We ran PBEsol on a (110) film of MgInSnBi (about 7 Å thick (on the ordered crystal's own axes), with Cd for the outermost In) and found that its computed band gap is 0.0 eV.
We ran PET-OMAD-S (machine-learned potential) on monoclinic SrMg5Se2S4 in C2 and found that its shear modulus (Hill average) is 41.76 GPa, its Young's modulus (Hill average) is 103.2 GPa, its highest zone-centre vibration of the computed cell is 325.2 cm⁻¹, its energy of mixing from SrMg5Se6 and SrMg5S6 in the C2/m structure is 9.986 meV/atom, its Poisson's ratio (Hill average) is 0.235 and its longitudinal speed of sound in a polycrystal is 5.904 km/s.
We ran HSEsol on the (110) surface of Rh3Ni in Pmmm (4.3 Å film) (remark: doubtful) and found that its work function is 5.0 eV.
When monoclinic ScSe2 in C2/m is calculated with HSE06, the computed smallest direct gap is 1.705 eV.